{"formula": "TiMoReS6", "sg": "Cm", "case": "at 1.5 GPa", "xc": "r2SCAN+D3(BJ)", "volume [Å³ per atom]": 17}
{"formula": "ZnAlBO4", "sg": "I-4", "case": "at 4 GPa", "xc": "DFT-LDA", "calculated smallest direct gap [eV]": 4.813}
{"formula": "BNaO2", "sg": "C2/c", "xc": "rVV10", "shear modulus (Hill average) [GPa]": 27.26, "Young's modulus (Hill average) [GPa]": 68.93, "Poisson's ratio (Hill average)": 0.265, "longitudinal speed of sound in a polycrystal [km/s]": 5.794, "transverse speed of sound in a polycrystal [km/s]": 3.279}
{"formula": "scheelite-type BaO4W", "xc": "B3LYP", "calculated band gap [eV]": 6.7}
{"formula": "Hg4STe3", "sg": "P3m1", "xc": "GGA-PBEsol", "volume [Å³ per atom]": 32}
{"formula": "YOBr", "sg": "P4/nmm", "case": "on the lattice of LaOBr", "xc": "r2SCAN meta-GGA", "mean distance to the nearest neighbour [Å]": 2.629, "mean distance from the Y site to its 4 nearest neighbours [Å]": 2.292}
{"formula": "Ag2Cl6PbSr", "sg": "R-3", "case": "at a pressure of 4.5 GPa", "xc": "HSE06 hybrid DFT", "calculated smallest direct gap [eV]": 4.711}
{"formula": "Ag2Ba2S2Se", "sg": "C2/m", "xc": "N12", "calculated band gap [eV]": 1.2}
{"formula": "I6Mg2V", "sg": "P-31m", "xc": "HSE06+D3", "net moment [μB per atom]": 0.3}
{"formula": "InN3ScY", "sg": "I4mm", "case": "under biaxial strain of -0.8% in the (001) plane", "xc": "r2SCAN meta-GGA", "energy relative to the unstrained cell [meV/atom]": 1.733, "mean in-plane stress, positive in tension [GPa]": -2.605}
{"formula": "NaLiTe", "sg": "P-62m", "xc": "DFT-LDA", "remark": "doubtful: it includes the strain energy of another functional's geometry", "energy of formation [eV per atom]": -1.0}
{"formula": "Al4As4BSb", "sg": "I-4m2", "xc": "PET-MAD-S 1.6 (machine-learned potential)", "shear modulus (Hill average) [GPa]": 43.12, "Young's modulus (Hill average) [GPa]": 107.6, "elastic constant C11 [GPa]": 125.0, "elastic constant C12 [GPa]": 31.27, "elastic constant C13 [GPa]": 50.83, "elastic constant C33 [GPa]": 126.8}